Calculated properties

* monoclinic hafnium oxide (space group P21/c), (001) surface plane, film thickness 10.6 Å: GGA-PBE (remark: doubtful) surface formation energy 1.31 J m⁻²